Computed values

ordered Mo2BSn0.5Ge0.5 (P-6m2); PET-MAD-S 1.6 (machine-learned potential); arithmetic mean of the Voigt and Reuss shear moduli: 110.3 GPa; VRH Young's modulus: 276.1 GPa; single-crystal elastic constant C11: 313.3 GPa; single-crystal elastic constant C12: 107.2 GPa; single-crystal elastic constant C13: 127.3 GPa; single-crystal elastic constant C33: 312.8 GPa
ScNa2AsS4 (P2/m); r2SCAN; ⟨d_NN⟩ (As site, 6-fold coordination): 2.591 Å
V2CaO6 (C2/m); MACE-MPA-0 (machine-learned potential) (remark: doubtful: it relaxed to a cell whose proportions differ from the given one's by over 8%); mean atomic volume: 16 Å³/atom
CsRbIBr (Imm2); r2SCAN; average distance between I and its 6 nearest neighbours: 3.739 Å
LiGeN (P6_3mc); r2SCAN; ΔH_f: -0.4 eV atom⁻¹
Sn3Co6V2Ti (Immm), at 16 GPa; mBEEF; N(E) within ~0.4 eV of E_F: 0.350 states/eV per atom; spin polarisation of the electronic states near the Fermi level: 96.66 %; maximum site-projected spin moment: 1.150 μB
InSc2Zn (Cmcm); optB88-vdW; mean atomic volume: 20 Å³/atom
SrCaC4N4S4 (C2); PET-OMAD-S (machine-learned potential); K_0: 23 GPa